First-principles data

Compound, System, Theory, Remark, Result
Ir(C2H4)(acac) adsorbed on Ir(100), acac: acetylacetonate, r²SCAN+rVV10//rev-vdW-DF2, the same calculation in rev-vdW-DF2 missed its lab check, "formation energy (against Ir(s), CH4(g), H2O(g) and H2(g)) 5.33 eV"
O interstitial defect near the interface between SiO₂ and the underlying Si₃N₄, "5.8 Å into the amorphous SiO2 from interface 1, bonded to 1 O + 1 Si at charge 0, bonded to 2 Si at charge -2, Fermi level at the VBM of amorphous Si3N4, against O2 molecules", DFT (r2SCAN), one site in one model; not checked against measurements, formation energy (charge 0) 1.68 eV
"F-doped amorphous Ga-Zn-O (one F_O, Ga:Zn = 1:2)", "oxygen position formerly bound to four zinc atoms at 1.95, 1.97, 2.00 and 2.02 Å, Fermi level at the bottom of the conduction band, relative to half a molecule each of F₂ and O₂", HISS, a learned potential made the glass; not checked against measurements; one site in one model; includes a lasting rearrangement of the glass, formation energy (charge +1) -0.96 eV
interstitial O near the interface of HfO2/SiO2 on Si(110), "3.3 Å into the Si from interface 1, the upper (110) face of Si against SiO2, bonded to 2 Si at charge 0, Fermi level at the VBM of Si, against O2 molecules", HISS, one site in one model; not checked against measurements, formation energy (charge 0) -3.11 eV
CH₃CHI on CO-precovered Ru(0001) (9.8 CO/nm²), simulation cell of 1.02 nm² in the surface plane, r²SCAN+rVV10//rev-vdW-DF2, the same calculation in rev-vdW-DF2 missed its lab check on clean surfaces; an adsorbed state may be short-lived, "formation energy (against CH4(g), HI(g) and H2(g)) 1.14 eV; change in adsorption energy from the clean surface (positive if weaker) -0.78 eV"
SiHI adsorbed on the Si-terminated HfSi(210) surface (b < c < a), -, optB88-vdW//rev-vdW-DF2, the same calculation in rev-vdW-DF2 missed its lab check, "formation energy (against SiH4(g), HI(g) and H2(g)) -1.97 eV"
Co(CH3N(CH2)CH2CH2N(CH3)CH3) adsorbed on Al/Co-terminated CoAl(110) precovered with 5.5 AlCl per nm², 0.91 nm² cell, optB88-vdW//rev-vdW-DF2, the same calculation in rev-vdW-DF2 missed its lab check on clean surfaces; an adsorbed state may be short-lived, "formation energy (against Co(s), CH4(g), NH3(g) and H2(g)) 5.67 eV; change in adsorption energy from the clean surface (positive if weaker) 0.53 eV"
interstitial H near the interface of SiO₂ on Si₀.₅Ge₀.₅(001) strained to Si, "0.6 Å into the amorphous SiO2 from interface 1, bonded to 1 Si at charge +1, bonded to 1 Si at charge -1, Fermi level at the VBM of Si0.5Ge0.5, against H2 molecules", HISS, one site in one model; includes a wider rearrangement of the stack; not checked against measurements, formation energy (charge +1) -0.26 eV
"H adatom on Ta-precovered, Al-terminated Al₃Ta(110) (15.8 Ta/nm²)", simulation cell of 1.4 nm² in the surface plane, rev-vdW-DF2, this method missed its lab check on clean surfaces, formation energy (against H2(g)) -1.11 eV; change in adsorption energy from the clean surface (positive if weaker) -1.17 eV
Ir(CO) adsorbed on Si-terminated IrSi(011) (axes b < a < c) carrying 15.3 preadsorbed Si per nm², simulation cell of 1.57 nm² in the surface plane, r²SCAN+rVV10//rev-vdW-DF2, the same calculation in rev-vdW-DF2 missed its lab check on clean surfaces; the surface itself rearranges; the layer rearranges into a lower form than its reference; an adsorbed state may be short-lived; the layer is metastable, "formation energy (against Ir(s), CH4(g), H2O(g) and H2(g)) 0.38 eV; change in adsorption energy from the clean surface (positive if weaker) -1.28 eV"
MoHCp adsorbed on Si-terminated Mo5Si3(110), -, rev-vdW-DF2, this method missed its lab check, "formation energy (against Mo(s), CH4(g) and H2(g)) 3.76 eV"
adsorbed SiH₂I on the silicon-terminated (111) surface of CoSi₂ already bearing 1.8 PF₃ per square nanometer, simulation cell of 1.12 nm² in the surface plane, rev-vdW-DF2, this method missed its lab check on clean surfaces, "formation energy (against SiH4(g), HI(g) and H2(g)) -1.78 eV; change in adsorption energy from the clean surface (positive if weaker) 0.02 eV"
H* on Rh(211) with 10.1 pre-adsorbed H* per nm², simulation cell of 1.78 nm² in the surface plane, rev-vdW-DF2, this method missed its lab check on clean surfaces, formation energy (against H2(g)) -0.40 eV
gallium vacancy near the interface of Al₂O₃ with the (110) surface of In₀.₅Ga₀.₅As, "5.0 Å into the In0.5Ga0.5As from interface 1, the upper (110) face of In0.5Ga0.5As against Al2O3, at a site bonded to 4 As, Fermi level at the VBM of In0.5Ga0.5As, against α-Ga", hybrid DFT (HSE06), one site in one model; the defect moves or rebonds away from this site; a hybrid's energy for a metal is a doubtful reference; not checked against measurements, formation energy (charge +1) 2.28 eV
interstitial Cl in amorphous In-Ga-Zn oxide (In:Ga:Zn = 1:1:2), "at a site where it rests at charge -1 as a chloride ion, with Cl bonded to Zn at 2.34 Å, Zn at 2.38 Å, Fermi level at the conduction band minimum, against ½Cl2", hybrid DFT (HSE06), a learned potential made the glass; not checked against measurements; one site in one model, formation energy (charge -1) -1.66 eV
interstitial hydrogen close to the interface of Al₂O₃ with the (0001) face of 4H-SiC, "2.5 Å into the 4H-SiC from interface 2, the C face, (000-1), of 4H-SiC against Al2O3, bonded to 1 C + 1 Si at charge +1, bonded to 1 C at charge -1, Fermi level at the VBM of 4H-SiC, against H2 molecules", HISS, one site in one model; not checked against measurements, formation energy (charge +1) -0.03 eV; formation energy (charge 0) 2.30 eV; formation energy (charge -1) 4.45 eV
Al(CH₃)₂ adsorbed on the Al-terminated RuAl(100) surface precovered with 14.9 Al atoms/nm², simulation cell of 1.07 nm² in the surface plane, optB88-vdW//rev-vdW-DF2, the same calculation in rev-vdW-DF2 missed its lab check on clean surfaces; the layer is metastable, "formation energy (against Al(s), CH4(g) and H2(g)) 0.40 eV; change in adsorption energy from the clean surface (positive if weaker) -0.29 eV"
Ga on As's site near the interface of HfO2 on GaAs(110), "3.1 Å into the GaAs from interface 1, the upper (110) face of GaAs against HfO2, at a site bonded to 4 Ga, Fermi level at the VBM of GaAs, against α-Ga and grey As", HISS, one site in one model; a hybrid's energy for a metal is a doubtful reference; not checked against measurements, formation energy (charge +1) 2.07 eV; formation energy (charge 0) 2.32 eV; formation energy (charge -1) 3.36 eV; formation energy (charge -2) 4.11 eV
SiH₃SiH₂SiH₂ adsorbed at 2.9 CH₂CHCH₂ nm⁻² precoverage on the Ni-terminated δ-Ni₂Si(100) surface (axes b<a<c), simulation cell of 1.05 nm² in the surface plane, optB88-vdW//rev-vdW-DF2, "the same calculation in rev-vdW-DF2 missed its lab check on clean surfaces; the layer rearranges into a higher form than its reference, and a lower one may exist; an adsorbate has partly split", formation energy (against SiH4(g) and H2(g)) -1.52 eV; change in adsorption energy from the clean surface (positive if weaker) 1.76 eV
H interstitial near the SiO₂–Si(111) interface, "0.8 Å into Si from interface 1, q=+1 bonding 2 Si, q=-1 bonding 1 Si, E_F at VBM(Si), H₂ molecule reservoir", hybrid DFT (HSE06), one site in one model; its depth differs with its charge; not checked against measurements, formation energy (charge -1) 2.42 eV
adsorbed SiH₃ on the silicon-terminated (101̄2) surface of NbSi₂ already bearing 7.8 CH₃O per square nanometer, simulation cell of 1.53 nm² in the surface plane, rev-vdW-DF2, "this method missed its lab check on clean surfaces; the surface itself rearranges; the layer rearranges into a higher form than its reference, and a lower one may exist", formation energy (against SiH4(g) and H2(g)) 0.06 eV; change in adsorption energy from the clean surface (positive if weaker) 0.97 eV
Al(CH₃)₂ adsorbate on the Al₃Sc(111) slab with mixed Al–Sc termination and a pre-existing Br adlayer of 8.6 atoms/nm², simulation cell of 1.16 nm² in the surface plane, RPBE//rev-vdW-DF2, "the same calculation in rev-vdW-DF2 missed its lab check on clean surfaces; the layer rearranges into a higher form than its reference, and a lower one may exist; an adsorbed state may be short-lived", "formation energy (against Al(s), CH4(g) and H2(g)) 1.13 eV"
substitutional S on the O site near the interface of amorphous HfO₂ on monolayer MoS₂, "6.0 Å into the amorphous HfO2 from interface 1, at a site bonded to 3 Hf, Fermi level at the VBM of monolayer MoS2, against orthorhombic S8 and O2 molecules", HISS, one site in one model; not checked against measurements, formation energy (charge +2) 1.35 eV; formation energy (charge +1) 3.13 eV; formation energy (charge 0) 3.66 eV
Al(CH3)2Cp adsorbed on Al/Cu-terminated η2-CuAl(001) (axes b < c < a), -, optB88-vdW//rev-vdW-DF2, the same calculation in rev-vdW-DF2 missed its lab check, "formation energy (against Al(CH3)2Cp(g)) -1.63 eV; formation energy (against Al(s), CH4(g) and H2(g)) 5.21 eV"
oxygen vacancy (V_O) in the vicinity of the HfO₂/Ge(001) interface, "5.7 Å into the amorphous HfO2 from interface 1, the upper (001) face of Ge against HfO2, at a site bonded to 3 Hf, Fermi level at the VBM of Ge, against O2 molecules", HISS, one site in one model; a lower structure may be missing; not checked against measurements, formation energy (charge +2) 1.56 eV
SiH₂CH₃ on Mo₃Si(110) with Si termination and an Br precoverage of 7.4 per nm², simulation cell of 1.35 nm² in the surface plane, r²SCAN+rVV10//rev-vdW-DF2, the same calculation in rev-vdW-DF2 missed its lab check on clean surfaces, "formation energy (against CH4(g), SiH4(g) and H2(g)) 0.39 eV; change in adsorption energy from the clean surface (positive if weaker) 1.58 eV"
CH₃NH/D0_23-ZrAl₃(110) (Al-terminated), -, optB88-vdW//rev-vdW-DF2, the same calculation in rev-vdW-DF2 missed its lab check, "formation energy (against CH4(g), NH3(g) and H2(g)) -0.67 eV"
atomic H adsorbed on Al/Rh-terminated RhAl(110) precovered with 15.8 Al per nm², 1.01 nm² cell, rev-vdW-DF2, this method missed its lab check on clean surfaces; the surface itself rearranges, formation energy (against H2(g)) -0.12 eV; change in adsorption energy from the clean surface (positive if weaker) 0.37 eV
surface-bound CHCHCHCC on aluminum-terminated Ni₂Al₃(101̄1), -, r²SCAN+rVV10//rev-vdW-DF2, the same calculation in rev-vdW-DF2 missed its lab check, formation energy (against CH4(g) and H2(g)) 6.02 eV
Al(hfac)I adsorbed on Al/Cu-terminated θ-CuAl2(101), hfac: hexafluoroacetylacetonate, RPBE//rev-vdW-DF2, the same calculation in rev-vdW-DF2 missed its lab check, "formation energy (against Al(s), HI(g), H2O(g), CH4(g), HF(g) and H2(g)) 8.70 eV"
gallium vacancy near the interface of Al₂SiO₅ with the (0001) surface of GaN, "3.5 Å into GaN from interface 1, Ga-face (0001) GaN against Al₂SiO₅, site bonded to 4 N, E_F at the GaN VBM, μ_Ga from α-Ga", hybrid DFT (HSE06), one site in one model; includes a wider rearrangement of the stack; a hybrid's energy for a metal is a doubtful reference; not checked against measurements, formation energy (charge +1) 5.53 eV
O vacancy near the interface of orthorhombic Hf₀.₅Zr₀.₅O₂(100) on amorphous Al₂O₃, "1.3 Å into the amorphous Al2O3 from interface 1, at a site bonded to 3 Al, Fermi level at the VBM of orthorhombic Hf0.5Zr0.5O2, against O2 molecules", HISS, one site in one model; includes a wider rearrangement of the stack; not converged with the cell's size; a lower structure may be missing; not checked against measurements, formation energy (charge +2) -2.29 eV